DFT results

An O atom (bonded to 3 Ga; 2.60 Å from the defect) at an O vacancy (charge +2; the missing O was bonded to 3 Ga; nearest metals Ga at 1.8 Å, Ga at 1.9 Å, Ga at 2.6 Å, Ga at 3.2 Å and Ga at 3.3 Å) in amorphous gallium-zinc oxide (5:1 Ga:Zn) was studied in r2SCAN (remark: such values missed their lab check; a learned potential made the glass; includes a lasting rearrangement of the glass), where its electric quadrupole coupling constant C_Q of the O-17 nucleus equals 5.50 MHz and its electric field gradient asymmetry parameter equals 0.66.

Within LAK on r2SCAN geometries, an O atom (bonded to 1 In and 2 Ga; 3.09 Å from the defect) at an O vacancy (charge +2; the missing O was bonded to 3 Ga; nearest metals Ga at 1.6 Å, Ga at 2.3 Å, Ga at 3.0 Å, Ga at 3.2 Å and Ga at 3.3 Å) in amorphous In-Ga-Zn-O (In:Ga:Zn = 1:4:1) (remark: such values missed their lab check; a learned potential made the glass; includes a lasting rearrangement of the glass) is found to have an electric quadrupole coupling constant C_Q of the O-17 nucleus of 3.37 MHz.

An O atom (bonded to 2 Ga and 1 Zn; 3.67 Å from the defect) at interstitial H (charge -1; as H on metal; nearest metals Ga at 1.5 Å, Ga at 2.6 Å, Ga at 2.8 Å, Ga at 3.1 Å and Zn at 3.1 Å) in amorphous gallium-zinc oxide (2:1 Ga:Zn) was studied in HSE06 on r2SCAN geometries (remark: such values missed their lab check; a learned potential made the glass; usually not the lowest form at this charge; includes a lasting rearrangement of the glass), where its electric quadrupole coupling constant C_Q of the O-17 nucleus equals 5.78 MHz.

Within LAK on r2SCAN geometries, an O atom (bonded to 2 In and 1 Zn; 3.30 Å from the defect) at interstitial H (charge +1; as a hydroxyl; nearest metals Zn at 2.4 Å, In at 2.6 Å, In at 2.7 Å, In at 2.7 Å and Zn at 3.0 Å) in amorphous indium-zinc oxide (2:1 In:Zn) (remark: such values missed their lab check; a learned potential made the glass; includes a lasting rearrangement of the glass; the sign means little, as η is near 1) is found to have an electric quadrupole coupling constant C_Q of the O-17 nucleus of 3.77 MHz.

Within r2SCAN, an O atom (bonded to 1 In and 3 Zn at 2.03 to 2.21 Å) in amorphous In-Ga-Zn-O (In:Ga:Zn = 2:1:3) (no defects, quench #5) (remark: such values missed their lab check; a learned potential made the glass) is found to have an electric quadrupole coupling constant C_Q of the O-17 nucleus of -2.99 MHz and an electric field gradient asymmetry parameter of 0.36.

Within r2SCAN, an O atom (bonded to 3 In and 1 Ga at 2.03 to 2.28 Å) in amorphous indium-gallium oxide (2:1 In:Ga) (no defects, quench #3) (remark: such values missed their lab check; a learned potential made the glass) is found to have an electric quadrupole coupling constant C_Q of the O-17 nucleus of -1.90 MHz and an electric field gradient asymmetry parameter of 0.58.

Within r2SCAN, an O atom (bonded to 3 Ga; 2.84 Å from the defect) at an O vacancy holding one H (charge +1; as H on metal; the missing O was bonded to 1 Ga and 3 Zn; nearest metals Ga at 1.8 Å, Zn at 2.0 Å, Zn at 2.3 Å, Zn at 2.8 Å and Ga at 3.4 Å) in amorphous In-Ga-Zn-O (In:Ga:Zn = 1:3:6) (remark: such values missed their lab check; a learned potential made the glass) is found to have an electric quadrupole coupling constant C_Q of the O-17 nucleus of 4.32 MHz and an electric field gradient asymmetry parameter of 0.56.

An O atom (bonded to 2 Ga and 1 Zn at 1.81 to 2.27 Å) in amorphous gallium-zinc oxide (1:1 Ga:Zn) (no defects, quench #7) was studied in HSE06 on r2SCAN geometries (remark: such values missed their lab check; a learned potential made the glass; the sign means little, as η is near 1), where its electric quadrupole coupling constant C_Q of the O-17 nucleus equals 4.64 MHz.

An O atom (bonded to 1 In, 1 Ga and 1 Zn; 2.78 Å from the defect) at an O vacancy (charge 0; the missing O was bonded to 2 Ga and 1 Zn; nearest metals Ga at 1.7 Å, Ga at 1.7 Å, Zn at 2.8 Å, Ga at 3.2 Å and Ga at 3.3 Å) in amorphous In-Ga-Zn-O (In:Ga:Zn = 1:3:2) was studied in r2SCAN (remark: such values missed their lab check; a learned potential made the glass), where its electric quadrupole coupling constant C_Q of the O-17 nucleus equals 5.25 MHz and its electric field gradient asymmetry parameter equals 0.45.

An O atom (bonded to 4 In; 2.85 Å from the defect) at an O vacancy holding one H (charge -1; as H on metal; the missing O was bonded to 2 In, 1 Ga and 1 Zn; nearest metals Zn at 1.9 Å, In at 2.3 Å, In at 2.3 Å, Ga at 2.5 Å and In at 3.4 Å) in amorphous In-Ga-Zn-O (In:Ga:Zn = 1:2:1) was studied in HSE06 on r2SCAN geometries (remark: such values missed their lab check; a learned potential made the glass; it may ionize in a larger cell; metals trap two of the electrons, and in HSE06 such forms are almost never as stable as charge +1), where its electric quadrupole coupling constant C_Q of the O-17 nucleus equals -1.31 MHz.

Within HSE06 on r2SCAN geometries, an O atom (bonded to 3 In and 1 Zn at 2.03 to 2.34 Å) in amorphous In-Ga-Zn oxide (In:Ga:Zn = 2:3:1) (defect-free, quenched sample 7) (remark: such values missed their lab check; a learned potential made the glass) is found to have an electric quadrupole coupling constant C_Q of the O-17 nucleus of 3.39 MHz.

Within r2SCAN, an O atom (bonded to 3 Ga at 1.82 to 2.02 Å) in amorphous In-Ga oxide (In:Ga = 1:5) (defect-free, quenched sample 7) (remark: such values missed their lab check; a learned potential made the glass) is found to have an electric quadrupole coupling constant C_Q of the O-17 nucleus of 4.79 MHz and an electric field gradient asymmetry parameter of 0.74.

Within LAK on r2SCAN geometries, an O atom (neighbours Ga at 1.88 Å (which has 4 O), In at 2.10 Å (5 O), In at 2.14 Å (5 O); 3.61 Å from the defect) at an O vacancy holding one H (charge -1; as H on metal; the missing O was bonded to 2 In, 1 Ga and 1 Zn; nearest metals In at 1.7 Å, Ga at 2.0 Å, In at 2.4 Å, Zn at 2.7 Å and Zn at 3.4 Å) in low-density amorphous InGaZnO4 (4.75 g/cm³) (remark: such values missed their lab check; a learned potential made the glass; it may ionize in a larger cell; metals trap two of the electrons, and in HSE06 such forms are almost never as stable as charge +1) is found to have an electric quadrupole coupling constant C_Q of the O-17 nucleus of 4.88 MHz and an electric field gradient asymmetry parameter of 0.65.

Within LAK on r2SCAN geometries, an O atom (bonded to 2 In and 2 Zn; 3.54 Å from the defect) at interstitial H (charge +1; as a hydroxyl; nearest metals In at 2.3 Å, In at 2.6 Å, In at 2.7 Å, In at 2.9 Å and In at 3.3 Å) in amorphous In-Ga-Zn oxide (In:Ga:Zn = 3:1:1) (remark: such values missed their lab check; a learned potential made the glass; includes a lasting rearrangement of the glass) is found to have an electric quadrupole coupling constant C_Q of the O-17 nucleus of 3.62 MHz.

An O atom (bonded to 3 Ga at 1.83 to 1.92 Å) in amorphous indium-gallium oxide (1:2 In:Ga) (no defects, quench #5) was studied in HSE06 on r2SCAN geometries (remark: such values missed their lab check; a learned potential made the glass), where its electric quadrupole coupling constant C_Q of the O-17 nucleus equals 5.09 MHz.

Within r2SCAN, an O atom (bonded to 4 Zn at 1.95 to 2.05 Å) in amorphous In-Zn oxide (In:Zn = 1:5) (defect-free, quenched sample 4) (remark: such values missed their lab check; a learned potential made the glass) is found to have an electric quadrupole coupling constant C_Q of the O-17 nucleus of 3.22 MHz and an electric field gradient asymmetry parameter of 0.74.

An O atom (bonded to 3 In and 1 Zn; 3.85 Å from the defect) at an O vacancy holding one H (charge -1; as H on metal; the missing O was bonded to 4 In; nearest metals In at 2.0 Å, In at 2.0 Å, In at 2.5 Å, In at 2.5 Å and Zn at 3.4 Å) in amorphous In-Ga-Zn-O (In:Ga:Zn = 10:1:1) was studied in HSE06 on r2SCAN geometries (remark: such values missed their lab check; a learned potential made the glass; it may ionize in a larger cell; metals trap two of the electrons, and in HSE06 such forms are almost never as stable as charge +1), where its electric quadrupole coupling constant C_Q of the O-17 nucleus equals 2.43 MHz.

Within HSE06 on r2SCAN geometries, an O atom (bonded to 2 In and 1 Zn; 3.44 Å from the defect) at interstitial H (charge -1; as a hydroxyl; nearest metals Zn at 2.2 Å, In at 2.4 Å, In at 2.5 Å, In at 2.7 Å and In at 3.1 Å) in amorphous indium-zinc oxide (5:1 In:Zn) (remark: such values missed their lab check; a learned potential made the glass; the structure isn't a minimum in HSE06; it may ionize in a larger cell; metals trap two of the electrons, and in HSE06 such forms are almost never as stable as charge +1; includes a lasting rearrangement of the glass) is found to have an electric quadrupole coupling constant C_Q of the O-17 nucleus of 5.62 MHz.

An O atom (bonded to 3 Zn; to 4 Zn without the defect; 2.90 Å from the defect) at an O vacancy with one H 3.4 Å away (charge -1; as H on metal; the missing O was bonded to 4 Zn; the metals nearest to the vacant site are In at 1.8 Å, Zn at 1.9 Å, Zn at 1.9 Å, Zn at 2.7 Å and Zn at 3.1 Å) in amorphous indium-zinc oxide (1:3 In:Zn) was studied in HSE06 on r2SCAN geometries (remark: such values missed their lab check; a learned potential made the glass; it may ionize in a larger cell; metals trap two of the electrons, and in HSE06 such forms are almost never as stable as charge +1), where its electric quadrupole coupling constant C_Q of the O-17 nucleus equals 4.38 MHz.

An O atom (bonded to 2 Ga and 1 Zn; 3.73 Å from the defect) at interstitial H (charge +1; as a hydroxyl; nearest metals Ga at 2.3 Å, Zn at 2.4 Å, Ga at 2.4 Å, Ga at 2.6 Å and Zn at 2.7 Å) in amorphous gallium-zinc oxide (1:2 Ga:Zn) was studied in HSE06 on r2SCAN geometries (remark: such values missed their lab check; a learned potential made the glass), where its electric quadrupole coupling constant C_Q of the O-17 nucleus equals 5.98 MHz.

An O atom (bonded to 4 Zn; 3.13 Å from the defect) at an O vacancy (charge 0; the missing O was bonded to 1 In and 3 Zn; nearest metals Zn at 1.6 Å, In at 1.6 Å, Zn at 2.2 Å, Zn at 2.8 Å and In at 3.3 Å) in amorphous indium-zinc oxide (1:2 In:Zn) was studied in r2SCAN (remark: such values missed their lab check; a learned potential made the glass; it may ionize in a larger cell), where its electric quadrupole coupling constant C_Q of the O-17 nucleus equals -2.51 MHz and its electric field gradient asymmetry parameter equals 0.60.

An O atom (bonded to 3 In and 1 Zn; 3.49 Å from the defect) at an O vacancy (charge +2; the missing O was bonded to 2 In and 1 Zn; nearest metals In at 2.3 Å, Zn at 2.4 Å, In at 2.6 Å, Zn at 2.9 Å and In at 3.1 Å) in amorphous In-Ga-Zn-O (In:Ga:Zn = 4:1:1) was studied in LAK on r2SCAN geometries (remark: such values missed their lab check; a learned potential made the glass), where its electric quadrupole coupling constant C_Q of the O-17 nucleus equals -0.86 MHz.

An O atom (bonded to 2 In and 2 Zn; 3.63 Å from the defect) at two interstitial H from a split H2 (charge 0; as one H on metal and a hydroxyl; the metals nearest to either H are Zn at 1.6 Å, Zn at 2.5 Å, In at 2.6 Å, In at 2.6 Å and In at 2.8 Å) in amorphous In-Ga-Zn-O (In:Ga:Zn = 1:1:2) was studied in r2SCAN (remark: such values missed their lab check; a learned potential made the glass), where its electric quadrupole coupling constant C_Q of the O-17 nucleus equals -1.84 MHz and its electric field gradient asymmetry parameter equals 0.29.

Within LAK on r2SCAN geometries, an O atom (bonded to 3 In; to 4 In without the defect; 2.66 Å from the defect) at an O vacancy (charge +2; the missing O was bonded to 3 In; nearest metals In at 2.3 Å, In at 2.3 Å, In at 2.6 Å, In at 3.0 Å and In at 3.5 Å) in amorphous In2O3 (remark: such values missed their lab check; a learned potential made the glass; includes a lasting rearrangement of the glass) is found to have an electric quadrupole coupling constant C_Q of the O-17 nucleus of 5.06 MHz.

An O atom (bonded to 2 In and 1 Ga at 1.82 to 2.23 Å) in amorphous indium-gallium oxide (1:1 In:Ga) (no defects, quench #7) was studied in HSE06 on r2SCAN geometries (remark: such values missed their lab check; a learned potential made the glass; the sign means little, as η is near 1), where its electric quadrupole coupling constant C_Q of the O-17 nucleus equals -5.44 MHz.

Within r2SCAN, an O atom (bonded to 2 In and 1 Ga; 2.75 Å from the defect) at an O vacancy with one H 2.4 Å away (charge -1; as H on metal; the missing O was bonded to 1 In, 1 Ga and 2 Zn; the metals nearest to the vacant site are In at 1.7 Å, In at 1.9 Å, Ga at 2.5 Å, In at 2.5 Å and In at 3.4 Å) in amorphous In-Ga-Zn oxide (In:Ga:Zn = 3:2:1) (remark: such values missed their lab check; a learned potential made the glass; it may ionize in a larger cell; metals trap two of the electrons, and in HSE06 such forms are almost never as stable as charge +1) is found to have an electric quadrupole coupling constant C_Q of the O-17 nucleus of 3.87 MHz and an electric field gradient asymmetry parameter of 0.32.

An O atom (bonded to 3 Zn; 3.47 Å from the defect) at interstitial H (charge +1; as a hydroxyl; nearest metals Zn at 2.4 Å, Zn at 2.5 Å, Zn at 2.6 Å, Zn at 2.8 Å and Zn at 2.8 Å) in amorphous gallium-zinc oxide (1:5 Ga:Zn) was studied in r2SCAN (remark: such values missed their lab check; a learned potential made the glass), where its electric quadrupole coupling constant C_Q of the O-17 nucleus equals 5.15 MHz and its electric field gradient asymmetry parameter equals 0.42.

An O atom (bonded to 2 In and 1 Ga; 3.23 Å from the defect) at an O vacancy holding one H (charge -1; as H on metal; the missing O was bonded to 2 In and 2 Ga; nearest metals Ga at 1.8 Å, In at 2.3 Å, In at 2.6 Å, Ga at 3.4 Å and Ga at 3.5 Å) in amorphous indium-gallium oxide (3:1 In:Ga) was studied in r2SCAN (remark: such values missed their lab check; a learned potential made the glass; the structure isn't a minimum in HSE06; it may ionize in a larger cell; metals trap two of the electrons, and in HSE06 such forms are almost never as stable as charge +1; includes a lasting rearrangement of the glass), where its electric quadrupole coupling constant C_Q of the O-17 nucleus equals 6.39 MHz and its electric field gradient asymmetry parameter equals 0.50.

Within HSE06 on r2SCAN geometries, an O atom (of a hydroxyl; neighbours Zn at 1.95 Å (which has 4 O), In at 2.26 Å (5 O), In at 2.47 Å (7 O); H at 0.972 Å; 0.97 Å from the defect) at interstitial H (charge -1; as a hydroxyl; nearest metals Zn at 2.6 Å, In at 2.8 Å, Ga at 2.8 Å, In at 2.8 Å and Zn at 2.9 Å) in amorphous In-Ga-Zn oxide (In:Ga:Zn = 3:1:2) (remark: such values missed their lab check; a learned potential made the glass; it may ionize in a larger cell; metals trap two of the electrons, and in HSE06 such forms are almost never as stable as charge +1) is found to have an electric quadrupole coupling constant C_Q of the O-17 nucleus of -6.99 MHz and an electric field gradient asymmetry parameter of 0.14.

An O atom (of a hydroxyl; neighbours Ga at 1.88 Å (which has 4 O), Ga at 1.94 Å (5 O); H at 0.976 Å; 0.98 Å from the defect) at interstitial H (charge +1; as a hydroxyl; nearest metals Ga at 2.5 Å, Ga at 2.5 Å, Ga at 2.8 Å, Ga at 2.9 Å and Ga at 3.2 Å) in amorphous Ga2O3 was studied in r2SCAN (remark: such values missed their lab check; a learned potential made the glass; includes a lasting rearrangement of the glass; the sign means little, as η is near 1), where its electric quadrupole coupling constant C_Q of the O-17 nucleus equals -6.35 MHz and its electric field gradient asymmetry parameter equals 0.90.